## NbSi2 in P6222, no. 180, interstitial Li (Li_i) diffusion
DFT (r2SCAN) results
Q_Bader(Li), lowest-energy state: 0.75 e
magnetic moment of the lithium atom in the minimum-energy configuration: 0 μ_B
relaxation volume Ω_rel of the lowest-energy state: 9.7 Å3
nearest lithium-silicon separation in the lowest-energy state: 2.09 Å
nearest lithium-niobium separation in the lowest-energy state: 2.63 Å

## monoclinic Ga2O3, Li-Sn pair (Li_Ga–Sn_Ga), charge -1, on the Ga site with 6 O at 1.94 to 2.07 Å, atom: Li with 6 O at 1.98 to 2.32 Å, part of the defect
DFT (r2SCAN) results
ground-state Bader charge of Li: 0.87 e

## Li on Ti's site in amorphous Ti47N33O20, mean over sites
DFT (r2SCAN) results
remark: a learned potential made the glass
net atomic charge of Li from Bader analysis: 0.88 e
atomic volume of Li from Bader analysis: 2.9 Å3
m_Li: 0 μ_B
distance from Li to its nearest neighbor: 1.98 Å